Computed values

| Crystal | System | Theory | Remark | QCC C_Q for In-115 [MHz] |
|---|---|---|---|---|
| InGaZnO4 (amorphous, quench rate = 3 K/ps) | In atom (bonded to 4 O; 3.42 Å from the defect) at interstitial H (charge -1; as H on metal; nearest metals Ga at 1.6 Å, Zn at 2.0 Å, Ga at 2.7 Å, Ga at 2.8 Å and Zn at 3.0 Å) | HSE06 on r2SCAN geometries | such values missed their lab check, which had only other elements; a learned potential made the glass; usually not the lowest form at this charge | -281 |